Relaxed structures from a DFT study of the reaction Si2H6* → SiH3SiH2* + H* on Si-terminated CoSi2(111) precovered with 3.4 acac per nm²

They can include metastable forms and reference structures, such as a clean host or a free molecule. Learned potentials proposed many of the starting structures, and made any amorphous part.

A slab (C25Co48H35O10Si96), relaxed in rev-vdW-DF2 with the first 72 atoms held:
214
Lattice="13.1029 0 0 -6.5515 11.3475 0 0 0 30" pbc="T T F"
Si 4.368 0 6
Si 10.919 0 6
Si 1.092 1.891 6
Si 7.643 1.891 6
Si -2.184 3.783 6
Si 4.368 3.783 6
Si 1.092 5.674 6
Si 7.643 5.674 6
Si -2.184 7.565 6
Si 4.368 7.565 6
Si -5.46 9.456 6
Si 1.092 9.456 6
Co 2.184 0 6.772
Co 8.735 0 6.772
Co -1.092 1.891 6.772
Co 5.46 1.891 6.772
Co 2.184 3.783 6.772
Co 8.735 3.783 6.772
Co -1.092 5.674 6.772
Co 5.459 5.674 6.772
Co -4.368 7.565 6.772
Co 2.184 7.565 6.772
Co -1.092 9.456 6.772
Co 5.459 9.456 6.772
Si 0 0 7.544
Si 6.551 0 7.544
Si 3.276 1.891 7.544
Si 9.827 1.891 7.544
Si 0 3.783 7.544
Si 6.551 3.783 7.544
Si -3.276 5.674 7.544
Si 3.276 5.674 7.544
Si 0 7.565 7.544
Si 6.551 7.565 7.544
Si -3.276 9.456 7.544
Si 3.276 9.456 7.544
Si 2.184 0 9.088
Si 8.735 0 9.088
Si -1.092 1.891 9.088
Si 5.46 1.891 9.088
Si 2.184 3.783 9.088
Si 8.735 3.783 9.088
Si -1.092 5.674 9.088
Si 5.459 5.674 9.088
Si -4.368 7.565 9.088
Si 2.184 7.565 9.088
Si -1.092 9.456 9.088
Si 5.459 9.456 9.088
Co 0 0 9.861
Co 6.551 0 9.861
Co 3.276 1.891 9.861
Co 9.827 1.891 9.861
Co 0 3.783 9.861
Co 6.551 3.783 9.861
Co -3.276 5.674 9.861
Co 3.276 5.674 9.861
Co 0 7.565 9.861
Co 6.551 7.565 9.861
Co -3.276 9.456 9.861
Co 3.276 9.456 9.861
Si 4.368 0 10.633
Si 10.919 0 10.633
Si 1.092 1.891 10.633
Si 7.643 1.891 10.633
Si -2.184 3.783 10.633
Si 4.368 3.783 10.633
Si 1.092 5.674 10.633
Si 7.643 5.674 10.633
Si -2.184 7.565 10.633
Si 4.368 7.565 10.633
Si -5.46 9.456 10.633
Si 1.092 9.456 10.633
Si -0.006 0.014 12.133
Si 6.542 0.01 12.136
Si 3.247 1.896 12.138
Si -0.005 3.789 12.143
Si 6.531 3.765 12.142
Si 3.242 5.661 12.147
Si 9.792 5.657 12.133
Si 6.531 7.547 12.135
Si -0.011 7.56 12.131
Si -3.314 9.456 12.127
Si 3.242 9.457 12.146
Si 9.797 1.902 12.151
Co 4.324 0.002 13.001
Co 10.895 0.018 12.965
Co 1.065 1.903 13.033
Co 4.329 3.771 13.025
Co 10.891 3.788 13.012
Co 7.597 5.646 13.024
Co -2.238 7.552 12.981
Co 4.329 7.552 12.983
Co 1.065 9.464 13.03
Co 7.595 9.457 12.995
Co 7.62 1.889 13.068
Co 1.063 5.681 13.054
Si 2.165 0.001 13.542
Si -1.094 1.907 13.546
Si 5.443 1.888 13.539
Si -1.107 5.679 13.528
Si 5.437 5.662 13.549
Si 8.701 7.554 13.502
Si -1.123 9.45 13.458
Si 5.428 9.457 13.486
Si 8.744 0.006 13.582
Si 2.177 3.79 13.588
Si 8.738 3.785 13.587
Si 2.176 7.568 13.574
Si 11.697 0.016 15.192
Si 5.138 7.537 15.221
Si -1.411 7.564 15.197
Si -4.683 9.431 15.225
Si 1.887 9.473 15.247
Si -1.402 11.335 15.233
Si 1.894 1.874 15.283
Si 8.449 1.915 15.298
Si -1.382 3.82 15.261
Si 5.148 3.756 15.271
Si 1.907 5.669 15.312
Si 8.41 5.662 15.272
Co -0.289 9.449 15.512
Co -0.264 5.711 15.644
Co -3.576 7.543 15.586
Co 6.237 9.448 15.578
Co -0.282 1.911 15.691
Co 6.275 1.863 15.654
Co 2.996 3.764 15.721
Co 6.249 5.649 15.683
Co 2.976 7.586 15.732
Co -3.56 11.303 15.667
Co 9.542 0.021 15.771
Co 9.562 3.818 15.758
Si 10.647 1.913 16.522
Si 7.35 7.614 16.524
Si -2.439 9.404 16.494
Si 4.082 9.462 16.48
Si -5.763 11.266 16.512
Si 0.766 11.304 16.529
Si 4.105 1.789 16.606
Si 7.342 3.714 16.615
Si 0.806 3.858 16.618
Si 4.09 5.744 16.619
Si -2.431 5.759 16.606
Si 0.764 7.639 16.565
H 4.693 3.777 17.838
H 1.56 1.818 17.897
H 8.015 5.666 17.89
O -2.194 8.848 18.114
O 0.591 10.823 18.206
O -2.267 5.865 18.345
O 0.626 7.862 18.264
O 7.281 7.907 18.284
O -5.899 10.944 18.261
O 4.152 1.514 18.389
O 7.381 3.425 18.407
O 0.778 4.086 18.438
O 4.075 6.028 18.407
H 9.585 0.616 18.813
C 0.999 1.808 18.83
C 4.315 3.77 18.858
C 7.526 5.684 18.865
C 0.531 0.549 19.17
C 7.132 6.967 19.201
C 1.422 10.654 19.21
C 4.08 2.478 19.3
C 0.685 3.082 19.288
C 7.278 4.386 19.315
C 4.037 5.051 19.304
C -2.715 8.792 19.309
H -3.613 10.72 19.326
C -2.707 6.255 19.513
C 0.924 8.197 19.484
C 8.814 0.468 19.603
H 8.218 1.393 19.606
C 1.45 9.434 19.89
H 9.977 4.208 19.983
C -2.924 7.57 19.951
C -2.986 10.092 19.979
H 0.982 6.156 20.055
H -2.033 10.637 20.093
H 5.301 11.235 20.13
H 5.557 7.948 20.241
C 12.9 0.114 20.394
C -2.879 5.141 20.509
C 0.665 7.116 20.484
C 6.52 7.462 20.466
H 9.314 0.313 20.569
H 2.863 1.417 20.71
C 3.782 2.024 20.691
H 6.148 3.247 20.729
C 0.187 3.398 20.661
C 7.027 3.905 20.703
C 3.648 5.45 20.691
H 3.513 6.537 20.741
H -0.424 7.055 20.659
H -0.847 3.035 20.785
H 0.186 4.479 20.827
H 6.791 10.52 20.756
H 7.181 8.233 20.899
H 1.902 9.448 20.885
H 7.889 3.303 21.041
H 2.703 4.966 20.985
H -3.292 7.644 20.977
H -3.462 9.969 20.961
H 4.599 1.376 21.055
H -1.941 4.981 21.063
H -0.182 0.855 21.199
H 9.443 5.38 21.243
H 6.369 6.671 21.207
H 0.803 2.908 21.431
H 3.678 2.87 21.381
H 6.896 4.731 21.413
H 4.41 5.144 21.426
H 1.162 7.304 21.445
